DFT results

Formula	Symmetry	Theory	Mean atomic volume [Å³/atom]
MoNiAl2	P4/mmm	optB88-vdW	13.9